Compound; System; Method; Remark; Result
orthorhombic MgZnO2 (Pmc2₁) doped with Nb at 3.12% of the Mg sites, i.e. 6.6×10²⁰ Nb per cm³; ordered alloy, periodic array of neutral dopants, at the undoped r2SCAN lattice, no spin-orbit coupling; TASK on r2SCAN geometries; not checked against measurements; "ratio of doped to pristine band group velocity at the Fermi level, with supercell folding corrected for 0.99; band-unfolding weight on the Fermi surface 97 %; Nb-projected weight of the band at EF 1.7 %; projected weight of the undoped band on the atom to be replaced, at the Fermi surface 0.3 %"
fluorite CaF2; Nb(Ca); r2SCAN; the spin is unsure; "local magnetic moment on the Nb atom in charge state +1, within its PAW sphere 1.61 Bohr magnetons; local magnetic moment on the Nb atom in charge state 0, within its PAW sphere 0.79 Bohr magnetons"
amorphous In2O3; "O atom (neighbours In at 2.15 Å (which has 5 O), In at 2.16 Å (6 O), In at 2.25 Å (4 O), In at 2.34 Å (5 O); 2.33 Å from the defect) at an O vacancy (charge 0; the missing O was bonded to 4 In; nearest metals In at 1.7 Å, In at 2.2 Å, In at 2.3 Å, In at 2.6 Å and In at 3.8 Å), 1 eV broadening, energy scale calibrated to ZnO's measured peak"; r2SCAN with half a core hole; "not checked against measurements; a learned potential made the glass; it may ionize in a larger cell; includes a lasting rearrangement of the glass"; "O K-edge σ_abs at peak 1 of 2 1.21 Mb; peak absorption cross section at the oxygen K edge (2nd peak out of 2) 0.77 Mb"
low-density a-InGaZnO4 model with ρ = 5.24 g·cm⁻³; "O atom (neighbours Ga at 1.83 Å (which has 4 O), Zn at 1.88 Å (3 O), Zn at 1.90 Å (3 O); 3.28 Å from the defect) at an O vacancy (charge 0; the missing O was bonded to 1 In and 2 Zn; nearest metals In at 1.7 Å, Zn at 1.7 Å, Zn at 2.9 Å, Ga at 3.1 Å and Ga at 3.3 Å)"; r2SCAN with half a core hole; "such values missed their lab check; a learned potential made the glass"; "shift in the O K-edge absorption threshold with respect to the same atom without the defect 0.33 eV; shift of the intensity-weighted mean energy of the O K-edge absorption vs. the same atom with the defect absent 0.06 eV"